DFT results

Compound & Symmetry & Case & Theory & Work function [eV] \\
\hline
Mg4Pt5Al (101) surface & P4/mmm, tetragonal & 8.6 Å thick & DFT (r2SCAN) & 4.06 \\